Crystal & Case & Theory & Remark & Mole fraction x at the 1 Torr vapor-pressure temperature \\
\hline
gaseous In2(C2H6NO)2(Me)4 in the saturated vapor over solid In2(C2H6NO)2(Me)4 (C2H6NO has SMILES CN(C)[O-]) & molecular solid, P21/c, 2 f.u. per primitive cell, assumed isostructural with the gallium analogue & PBE0-D4//rev-vdW-DF2 & the same calculation in rev-vdW-DF2 missed its lab check on differences between like compounds; melting and decomposition are ignored; this method overstates metal-organics' vapor pressures, on average over tenfold; the real compound may be bridged, and far less volatile & 1 \\
gaseous Hf2(NMe2)8 in the saturated vapor over solid Hf2(NMe2)8 & molecular crystal, space group C2/c, 2 formula units per primitive cell & PBE0-D4//rev-vdW-DF2 & the same calculation in rev-vdW-DF2 missed its lab check on differences between like compounds; melting and decomposition are ignored; this method overstates metal-organics' vapor pressures, on average over tenfold; a very soft mode may overstate the entropy and pressure & 7.6e-12 \\